Calculated properties

Formula, Space group, Functional, Theoretical Eg [eV]
calcite-type GaBO3, R-3c, WC, 4.1